{"formula": "Ga vacancy decorated with 3 H near the a-Al2O3/a-InGa3Zn2O8 heterointerface", "case": "2.2 Å into the amorphous InGa3Zn2O8 from interface 1", "xc": "DFT-r2SCAN", "remark": "one site in one model; shallow levels aren't counted; includes a wider rearrangement of the stack", "stable charge state at the VBM of amorphous InGa3Zn2O8 [e]": 3, "stable charge state at the CBM of amorphous InGa3Zn2O8 [e]": 0.00}
{"formula": "missing O atom with 2 F atoms added, near the boundary of amorphous HfO2 on amorphous InGa3Zn2O8", "case": "2.0 Å into the amorphous HfO2 from interface 1", "xc": "DFT-r2SCAN", "remark": "one site in one model; shallow levels aren't counted; includes a wider rearrangement of the stack", "stable charge state at the VBM of amorphous InGa3Zn2O8 [e]": 2, "stable charge state at the CBM of amorphous InGa3Zn2O8 [e]": 0.00}